Computed values

Formula, Space group, System, Functional, Result
Cd1 Ga2 S3 Se1, "P1, No. 1", -, SevenNet-l3i5 (machine-learned potential), lowest optical phonon at the zone centre (negative if imaginary) 66.89 cm⁻¹
c-BP, -, strained +4.5% in shear between [110] and [001], SevenNet-0 (machine-learned potential), lowest optical phonon at the zone centre (negative if imaginary) 568.5 cm⁻¹
Rb2 Te1, "P4/nmm, No. 129", -, DFT (r2SCAN), lowest optical phonon at the zone centre (negative if imaginary) 31.92 cm⁻¹
Al2 As3 P1 Sr3, "C2, No. 5", -2.4% strain applied along the [100] axis, hybrid DFT (HSE06), lowest optical phonon at the zone centre (negative if imaginary) 57.14 cm⁻¹
Al2InGaAsSb3, Amm2, -, DFT-PBEsol, lowest optical phonon at the zone centre (negative if imaginary) 28.89 cm⁻¹
Ti2Ag2NiCuZn2, P-4m2, -, DFT-PBEsol, lowest optical phonon at the zone centre (negative if imaginary) 25.46 cm⁻¹
Cs1 Na1 O2 Zn1, "C2/c, No. 15", -, r2SCAN+D3(BJ), lowest optical phonon at the zone centre (negative if imaginary) 58.51 cm⁻¹; mean electronic relative permittivity 3.500; long-wavelength refractive index (mean over directions) 1.871
Au1 Ba1 Mg1, "P4/nmm, No. 129", -, DFT-PBEsol, lowest optical phonon at the zone centre (negative if imaginary) 48.87 cm⁻¹
Ga2 Ni1 Rh3, "P-3m1, No. 164", strained +1.5% in shear between [0001] and [11-20], PET-OMat-S (machine-learned potential), lowest optical phonon at the zone centre (negative if imaginary) 111.4 cm⁻¹
Cu2 Ir2 Ni1, "R-3m, No. 166", keeping the Ir2Cu2Pd lattice, PET-OMat-S (machine-learned potential), lowest optical phonon at the zone centre (negative if imaginary) 56.00 cm⁻¹
Cs2 F5 Zn1, "P4/mmm, No. 123", "(001)-plane biaxial strain: +2%, cell clamped out of plane", DFT-PBEsol, lowest optical phonon at the zone centre (negative if imaginary) 46.56 cm⁻¹
Al1 In3 N4, "Pm, No. 6", -, DFT (r2SCAN), lowest optical phonon at the zone centre (negative if imaginary) 89.71 cm⁻¹